First-principles data

harmonic transition-state theory on rev-vdW-DF2 gives the reaction Al(CH3)3Cl* → Al(CH3)3* + Cl* on Al-terminated NiAl(100) (remark: this method missed its lab check on barriers) a log10 of the reverse rate constant in s⁻¹ at 300 °C, per site at unit coverages of 9.8.
rev-vdW-DF2//r²SCAN+rVV10 gives the etch step HF(g) → F (on 1 Zn) + H (on 1 S), with the surface's Zn-S parted (HF splitting its H-F bond, starting over Zn and S) on zinc blende ZnS(110), unpassivated (1.22 nm² cell) (remark: not checked against measurements; the product is barely a minimum) a transition-state energy relative to the final state, E$_{TS}$ − E$_{FS}$ of 0.01 eV.
PBE0-D3(BJ)//ωB97X-D3(BJ) gives NbHCl$_{4}$ + H$_{2}$ → NbH$_{2}$Cl$_{3}$ + HCl (gas-phase protonolysis) (remark: the same calculation in ωB97M-V missed its lab check on transition metals' reaction enthalpies) a H(products) − H(reactants) at 298 K of 119.8 kJ mol⁻¹.
DFT (r2SCAN) gives an O vacancy in the near-interface region of SiO$_{2}$ on strained Si$_{0.75}$Ge$_{0.25}$(110) (matched to Si) (2.6 Å into the amorphous SiO2 from interface 2, at a site bonded to 2 Si, Fermi level at the VBM of Si0.75Ge0.25, against O2 molecules) (remark: one site in one model; the carrier is trapped on other atoms nearby; its rebonding leaves an atom further out short of a bond; not checked against measurements) a ΔE$_{f}$, charge state +1 of 6.62 eV.